DFT results

Formula  Space group  System  Functional  Computed band gap Eg [eV]
Y2Pt6P  R-3m  (0001) surface, 11.3 Å film  N12  0.00
Tl₅BiTe₄  No. 12  -  r2SCAN+SOC  0.26
Pd3Te2  Cmcm  -  HSE06  0.00
Co₂TlSe₂  No. 139  -  PBEsol  0.00
SrAg₂Zn₂(100) slab  No. 129  4.5 Å thick film  HSE06  0.00
HfZr₂TiTe₈  No. 10  freestanding sheet, 2 ML  vdW-DF-C09  0.00
Mg₂Sn₂GeO₈(100) slab  No. 12  5.0 Å thick film  HSE06  4.59
SrAsH  P21/m  -  BEEF-vdW  0.70
V₂AgO₆(110) slab  No. 2  9.9 Å thick film  r2SCAN  0.50
Sr₆MgAg  -  thin film exposing the (100) face, thickness ≈ 9 Å, indexed as {110} in the underlying tetragonal cell, Cd substituted for the outermost Mg  PBEsol  0.00
Y₂Al₃Si₂(100) slab  No. 12  14.9 Å thick film  HISS  0.00
NbPt2  I4/mmm  (110) surface, 4.8 Å film  HSE06  0.00
K₂PbSn₂Se₄(010) slab  No. 12  6.2 Å thick film  r2SCAN  1.35
RuPd₅GeSi₂(110) slab  No. 38  5.2 Å thick film  HSE06  0.00
Ti₃Pt₅  No. 123  -  HSE06  0.00
TaS₅  No. 11  freestanding sheet, 1 ML  HSE06+D3(BJ)  0.00